Calculated properties

| crystal | space group | method | remark | largest local moment [μ_B] | magnetization [T] | energetic preference for ferromagnetism over the lowest-lying alternative ordering [meV per magnetic atom] |
|---|---|---|---|---|---|---|
| GdScWO6 | P21 | r²SCAN+U | the magnetic order is undecided | 6.85 | 0.00 | 0.0 |